DFT results

Formula & Space group & Theory & Calculated energy band gap [eV] \\
\hline
rhombohedral Zn$_{15}$SnGe$_{16}$O$_{48}$ & No. 146 & r²SCANh & 1.5 \\